Computed values

perovskite KNbO3 (stress-free, space group R3m, pseudocubic axes a ≤ b ≤ c) was studied in r²SCAN+rVV10 (remark: this method missed its lab check; the cell is polar, so this may be a frozen ferroelectric's response; one mode may be slightly unstable), where its Δε_soft/ε_ion along b equals 0.72 and its soft-mode fraction of the ionic dielectric constant along c equals 0.72.